Formula	Theory	Remark	ZPE correction to Ea for passing through the sheet, from the adsorbed configuration [eV]
one Br atom on free-standing graphene with a four-atom hole (one C and its three neighbours) whose 6 rim atoms each carry one H	r2SCAN+rVV10	the atom probably desorbs more easily than it passes	0.02